Calculated properties

## RuW$_2$Ti [#71]
HSE12s results
calculated bandgap: 0.00 eV

## SnWS$_4$ [#187]
rVV10 results
V/N: 20.8 Å^3/atom

## TaTlBa$_2$O$_6$ [#225], -1.6% uniaxial deformation along [001]
r2SCANh results
V/N: 14.8 Å^3/atom

## ordered Cu$_5$Sn$_{0.5}$Ge$_{0.5}$ [#12]
r2SCAN meta-GGA results
shortest Sn–neighbor distance in the first coordination shell: 2.624 Å
first-shell Sn bond distance (max.): 2.694 Å

## Ru$_4$Ca$_2$Sr$_2$SiGe$_3$ [#107]
MACE-MPA-0 (machine-learned potential) results
remark: without LO-TO splitting
top zone-centre optical mode: 332 cm⁻¹

## WPtCuZn [F-43m]
HSE06 hybrid DFT results
V/N: 14.3 Å^3/atom

## Sn$_2$Si$_7$C [#160], -0.75% isotropic strain within the (0001) plane
DFT (PBEsol) results
electronic density of states near the Fermi level (within about 0.2 eV): 0.122 states/eV per atom
E$_{strained}$ − E$_{unstrained}$: 1.120 meV/atom
mean biaxial stress (tension positive): -1.245 GPa

## AuTi$_2$ [#140]
HSE06 hybrid DFT results
calculated bandgap: 0.00 eV

## GaInAg$_2$Br$_4$I$_4$ [#1]
DFT-LDA results
remark: doubtful
reciprocal of the direction-averaged inverse hole effective mass: 1.094 m_0

## Nb$_4$N$_2$SnS [#187]
rVV10 results
calculated bandgap: 0.00 eV

## La6Te4SO [C2/m], at 8 GPa
MS-PBEl results
electronic density of states near the Fermi level (within about 0.4 eV): 0.493 states/eV per atom

## Sr$_4$B$_2$O$_6$BrCl [#156], at the lattice parameters of Ba$_4$B$_2$O$_6$BrCl
r2SCAN+D3(BJ)-ATM results
remark: without LO-TO splitting
top zone-centre optical mode: 1188 cm⁻¹

## NiPtO$_4$ [#12]
rVV10 results
Voigt–Reuss–Hill shear modulus: 48.55 GPa
aggregate Young's modulus Y (VRH): 121.9 GPa
isotropic Poisson ratio (VRH): 0.255

## Ag2CdSiTe4 [I-42m]
DFT (PBEsol) results
remark: doubtful: the gap is so narrow that the bands may be inverted
reciprocal of the direction-averaged inverse hole effective mass: 0.091 m_0

## HfPtS3Te [P3m1]
r2SCAN meta-GGA results
remark: doubtful: it includes the strain energy of another functional's geometry
formation energy from the elements: -1.09 eV atom⁻¹

## MoTi [#65]
r2SCAN meta-GGA results
electronic density of states near the Fermi level (within about 0.2 eV): 1.125 states/eV per atom
avg. Fermi velocity v$_F$: 4.563 10⁵ m/s

## Cu$_6$TaTi$_2$ [#191]
HSE06 hybrid DFT results
electronic density of states near the Fermi level (within about 0.2 eV): 0.396 states/eV per atom

## Co2SiGe2 [P-3m1]
BLYP results
formation energy from the elements: 0.03 eV atom⁻¹

## PbO$_2$ [#12], under 3 GPa pressure
r2SCAN meta-GGA results
b-axis lattice constant: 3.397 Å
unit cell dimension c: 4.768 Å
ρ: 9.611 g/cm³
average nearest-neighbor distance: 2.145 Å
shortest Pb–neighbor distance in the first coordination shell: 2.130 Å
first-shell Pb bond distance (max.): 2.236 Å
experiment: PbO2 (P42/mnm) at ambient pressure: density = 9640 kg/m³ (298 K)

## SnSrSSe [#123], at the lattice parameters of SrPbSSe
DFT (PBEsol) results
remark: without LO-TO splitting
top zone-centre optical mode: 200 cm⁻¹

## Mo8Pd [I4/mmm]
r2SCAN+SOC results
electronic density of states near the Fermi level (within about 0.2 eV): 0.895 states/eV per atom

## ZnHg$_2$Cd$_2$Se$_5$ [#160]
r2SCAN meta-GGA results
lowest optical phonon frequency at Γ (imaginary shown as negative): 17.31 cm⁻¹

## BaPdS2O6 [C2/c]
r2SCAN meta-GGA results
V/N: 16.3 Å^3/atom

## AlGa$_2$Y$_2$N$_5$ [#166]
r2SCAN meta-GGA results
V/N: 11.2 Å^3/atom

## OsNbLiGe [#216]
DFT-LDA results
remark: doubtful: the gap is so narrow that the bands may be inverted
reciprocal of the direction-averaged inverse hole effective mass: 0.470 m_0

## SiC [#44], -1.5% isotropic strain within the (001) plane
r2SCAN meta-GGA results
first-shell Si bond distance (max.): 1.951 Å
strain perpendicular to the (001) plane: 0.744 %

## CdCu$_2$GeSTe$_3$ [#8]
SevenNet-0 (machine-learned potential) results
K$_0$: 45 GPa

## NiPd$_4$ [#69]
DFT (PBEsol) results
magnetic moment: 0.40 μ_B/atom

## LuCsO$_2$ [#166]
vdW-DF2 results
calculated min. direct gap: 2.719 eV

## Ga$_2$ZnSeSTe$_2$ [#1], -1% isotropic strain within the (100) plane
HSE06 hybrid DFT results
calculated bandgap: 2.18 eV

## Sr$_3$SeTe$_2$ [#164]
DFT-LDA results
reciprocal of the direction-averaged inverse hole effective mass: 0.368 m_0

## CuAg [#141]
DFT-LDA results
remark: doubtful: it includes the strain energy of another functional's geometry
formation energy from the elements: 0.12 eV atom⁻¹